Computed values

We ran r2SCAN on Sr$_2$IrCuIn$_4$ (space group Amm2) and found that its interband ε2 (3 eV) is 12 and its interband ε2 (5 eV) is 4.5.
We ran r2SCAN on Ba$_2$CuZn$_3$Ge$_4$ (space group P$\bar{4}$m2) and found that its interband ε2 (0.5 eV) is 76, its interband ε2 (0.75 eV) is 43, its interband ε2 (1 eV) is 18, its interband ε2 (1.25 eV) is 12, its interband ε2 (1.5 eV) is 8.5 and its interband ε2 (2 eV) is 15.
When Mg$_{16}$TaAl$_{12}$ (space group I$\bar{4}$3m) is calculated with r2SCAN, the interband ε2 (3 eV) is 11 and the interband ε2 (5 eV) is 2.1.
We ran r2SCAN on FeNi$_2$Au (space group I4/mmm) and found that its interband ε2 (3 eV) is 10 and its interband ε2 (5 eV) is 5.1.
We ran r2SCAN on La$_3$CoIn (space group Pm$\bar{3}$m) and found that its interband ε2 (0.5 eV) is 48, its interband ε2 (0.75 eV) is 61, its interband ε2 (1 eV) is 26, its interband ε2 (1.25 eV) is 22, its interband ε2 (1.5 eV) is 20 and its interband ε2 (2 eV) is 17.
We ran r2SCAN on Ca2CuAs2 (space group C2/m) and found that its interband ε2 (0.5 eV) is 0.38, its interband ε2 (0.75 eV) is 0.75, its interband ε2 (1 eV) is 1.5, its interband ε2 (1.25 eV) is 3.2, its interband ε2 (1.5 eV) is 5.8 and its interband ε2 (2 eV) is 12.
When Ca$_2$LaGe$_4$ (space group Immm) is calculated with r2SCAN, the interband ε2 (3 eV) is 17 and the interband ε2 (5 eV) is 6.7.
We ran r2SCAN on La2Cu6P5 (space group I4/mmm) and found that its interband ε2 (3 eV) is 11 and its interband ε2 (5 eV) is 8.6.
When Ni$_5$Al$_3$Si$_2$ (space group Cmcm) is calculated with r2SCAN, the interband ε2 (3 eV) is 11 and the interband ε2 (5 eV) is 12.
We ran r2SCAN on Sr$_4$Pd$_3$Ga (space group Pmm2) and found that its interband ε2 (3 eV) is 7.4 and its interband ε2 (5 eV) is 2.8.
When Mg3Ir5Si2 (space group P4/mbm) is calculated with r2SCAN, the interband ε2 (0.5 eV) is 98, the interband ε2 (0.75 eV) is 62, the interband ε2 (1 eV) is 29, the interband ε2 (1.25 eV) is 16, the interband ε2 (1.5 eV) is 15 and the interband ε2 (2 eV) is 13.
When Mg$_5$Zn$_3$ (space group I4/mmm) is calculated with r2SCAN, the interband ε2 (0.5 eV) is 126, the interband ε2 (0.75 eV) is 81, the interband ε2 (1 eV) is 39, the interband ε2 (1.25 eV) is 29, the interband ε2 (1.5 eV) is 40 and the interband ε2 (2 eV) is 15.
When Sc$_2$Pt$_2$InGa$_3$ (space group Cm) is calculated with r2SCAN, the interband ε2 (3 eV) is 13 and the interband ε2 (5 eV) is 8.7.
When DyRuAsO (space group P4/nmm) is calculated with r2SCAN, the interband ε2 (0.5 eV) is 4.4, the interband ε2 (0.75 eV) is 4.8, the interband ε2 (1 eV) is 4.7, the interband ε2 (1.25 eV) is 4.9, the interband ε2 (1.5 eV) is 4.4 and the interband ε2 (2 eV) is 14.
We ran r2SCAN on Sr$_2$PtGa$_4$Sn$_2$ (space group I4/mmm) and found that its interband ε2 (3 eV) is 18 and its interband ε2 (5 eV) is 4.9.
We ran r2SCAN on Y$_5$Ge$_2$B$_8$ (space group P4/mbm) and found that its interband ε2 (0.5 eV) is 36, its interband ε2 (0.75 eV) is 28, its interband ε2 (1 eV) is 21, its interband ε2 (1.25 eV) is 18, its interband ε2 (1.5 eV) is 17 and its interband ε2 (2 eV) is 14.